Simulation summary

- Al<sub>2</sub>C<sub>2</sub>Cr<sub>3</sub>V [P3m1]: r2SCAN meta-GGA V<sub>zz</sub> at the V nucleus 1.86 ×10²¹ V/m², asymmetry parameter of the electric field gradient at V 0.33, V quadrupolar coupling constant C<sub>Q</sub> (absolute value) 2.33 MHz, maximum vanadium nuclear quadrupole resonance (NQR) frequency 0.495 MHz
- MnO<sub>6</sub>RhTa [P4<sub>2</sub>nm]: r2SCAN+U V<sub>zz</sub> at the Mn nucleus -1.92 ×10²¹ V/m², asymmetry parameter of the electric field gradient at Mn 0.65, Mn quadrupolar coupling constant C<sub>Q</sub> (absolute value) 15.3 MHz, maximum manganese nuclear quadrupole resonance (NQR) frequency 4.29 MHz, V<sub>zz</sub> at the Rh nucleus 4.89 ×10²¹ V/m², asymmetry parameter of the electric field gradient at Rh 0.53
- C5H4CuN2O4 [P21/c]: r2SCAN+rVV10 V<sub>zz</sub> at the Cu nucleus -16.0 ×10²¹ V/m², asymmetry parameter of the electric field gradient at Cu 0.07, Cu quadrupolar coupling constant C<sub>Q</sub> (absolute value) 85.4 MHz, maximum copper nuclear quadrupole resonance (NQR) frequency 42.7 MHz
- Ba5SrS6 [C2/m]: r2SCAN+rVV10 V<sub>zz</sub> at the Sr nucleus -0.149 ×10²¹ V/m², asymmetry parameter of the electric field gradient at Sr 0.02, Sr quadrupolar coupling constant C<sub>Q</sub> (absolute value) 1.10 MHz, maximum strontium nuclear quadrupole resonance (NQR) frequency 0.183 MHz
- Cs<sub>2</sub>Hg<sub>6</sub>S<sub>7</sub> [P4<sub>2</sub>nm]: r2SCAN+rVV10 V<sub>zz</sub> at the Cs nucleus 3.33 ×10²¹ V/m², asymmetry parameter of the electric field gradient at Cs 0.01, Cs quadrupolar coupling constant C<sub>Q</sub> (absolute value) 0.276 MHz, maximum cesium nuclear quadrupole resonance (NQR) frequency 0.059 MHz
- Ge<sub>2</sub>In<sub>3</sub>MnSc<sub>3</sub> [P-62m]: r2SCAN meta-GGA V<sub>zz</sub> at the Sc nucleus 0.42 ×10²¹ V/m², asymmetry parameter of the electric field gradient at Sc 0.06, Sc quadrupolar coupling constant C<sub>Q</sub> (absolute value) 2.22 MHz, maximum scandium nuclear quadrupole resonance (NQR) frequency 0.475 MHz, V<sub>zz</sub> at the Mn nucleus 1.61 ×10²¹ V/m², asymmetry parameter of the electric field gradient at Mn 0.00
- CoIr<sub>3</sub>K<sub>4</sub>S<sub>8</sub> [R-3m]: r2SCAN meta-GGA V<sub>zz</sub> at the Co nucleus 0.57 ×10²¹ V/m², asymmetry parameter of the electric field gradient at Co 0.00, Co quadrupolar coupling constant C<sub>Q</sub> (absolute value) 5.81 MHz, maximum cobalt nuclear quadrupole resonance (NQR) frequency 1.24 MHz
- Sb<sub>2</sub>Si<sub>2</sub>Zr<sub>5</sub> [Cmce]: r2SCAN meta-GGA V<sub>zz</sub> at the Si nucleus 2.39 ×10²¹ V/m², asymmetry parameter of the electric field gradient at Si 0.10, V<sub>zz</sub> at the Sb nucleus 7.27 ×10²¹ V/m², asymmetry parameter of the electric field gradient at Sb 0.54, Sb quadrupolar coupling constant C<sub>Q</sub> (absolute value) 95.5 MHz, maximum antimony nuclear quadrupole resonance (NQR) frequency 27.3 MHz
- AgGe<sub>13</sub>PSi<sub>17</sub> [Pm]: r2SCAN meta-GGA V<sub>zz</sub> at the Ag nucleus 21.6 ×10²¹ V/m², asymmetry parameter of the electric field gradient at Ag 0.21, V<sub>zz</sub> at the P nucleus 4.72 ×10²¹ V/m², asymmetry parameter of the electric field gradient at P 0.31
- C<sub>6</sub>H<sub>9</sub>ClINO [P2<sub>1</sub>/c]: r2SCAN+rVV10 V<sub>zz</sub> at the Cl nucleus -1.55 ×10²¹ V/m², asymmetry parameter of the electric field gradient at Cl 0.23, Cl quadrupolar coupling constant C<sub>Q</sub> (absolute value) 3.07 MHz, maximum chlorine nuclear quadrupole resonance (NQR) frequency 1.55 MHz
- Cl<sub>9</sub>InLiNb<sub>3</sub> [P-1]: r2SCAN meta-GGA V<sub>zz</sub> at the Li nucleus -0.04 ×10²¹ V/m², asymmetry parameter of the electric field gradient at Li 0.80, Li quadrupolar coupling constant C<sub>Q</sub> (absolute value) 0.039 MHz, maximum lithium nuclear quadrupole resonance (NQR) frequency 0.021 MHz, V<sub>zz</sub> at the In nucleus -2.95 ×10²¹ V/m², asymmetry parameter of the electric field gradient at In 0.41
- Ca<sub>3</sub>NSb [Pm-3m]: r2SCAN meta-GGA V<sub>zz</sub> at the Ca nucleus -9.39 ×10²¹ V/m², asymmetry parameter of the electric field gradient at Ca 0.00, Ca quadrupolar coupling constant C<sub>Q</sub> (absolute value) 9.26 MHz, maximum calcium nuclear quadrupole resonance (NQR) frequency 1.99 MHz, V<sub>zz</sub> at the Sb nucleus 0.00 ×10²¹ V/m², V<sub>zz</sub> at the N nucleus 0.00 ×10²¹ V/m²